Computed values

## hexagonal carborundum (SiC) (P6₃mc, no. 186), Cl dopant on the C sublattice at the Si core of the 90° Shockley partial on the basal plane, 4H polytype, Burgers vector 1/3⟨1-100⟩, line along ⟨11-20⟩, glide plane (0001), core structure: glide set, with the single-period reconstruction, one defect per 12.3 Å of line
r²SCAN results
nearest-neighbour distance of Cl in the bulk, charge state +3: 2.28 Å
Löwdin charge of Cl in the bulk, charge state +3: 0.12 e